Q: What does r2SCAN meta-GGA give for AgAu$_{5}$In$_{4}$Sb$_{4}$ in P$\bar{1}$?
A: The avg. distance from Ag to its 7 NNs is 2.866 Å.